First-principles data

## MoN (P6_3/mmc), Sb dopant on a Mo site (Sb(Mo)) (site 2 of 2), on 1 of 16 sublattice sites
PBE results
lattice constant a: 2.875 angstrom
lattice parameter c: 11.61 angstrom
mean dopant-site bond length (CN = 6): 2.402 angstrom
ΔV_atom/V_atom: 2.836 %

## ZnS (I-4m2), neutral H interstitial (H(i)), -1% biaxial strain in the (001) plane, 32-atom supercell
PBEsol results
maximum displacement of a host atom from its unrelaxed position: 0.585 angstrom